First-principles data

NTi2 (space group P4_2/mnm, #136), Ca solute, rich limits from the elemental reference phases or the onset of spontaneous vacancy formation, neglecting secondary compound phases / r²SCAN (remark: this method missed its lab check) / equilibrium activation energy for diffusion by the Ti vacancy mechanism, relative to its most stable site (Ti-rich limit): 5.94 eV / N-rich equilibrium activation enthalpy of diffusion via V_Ti, with its most stable site as the zero of energy: 3.73 eV